DFT results

DFT-r2SCAN predicts that Ag<sub>2</sub>Al [#129] (remark: doubtful) has a density of states within about 0.2 eV of the Fermi level of 0.289 states/eV per atom.
HISS gives an AuCoO<sub>2</sub>(11-20) slab [#166] (10.0 Å film) an electron affinity of 3.89 eV.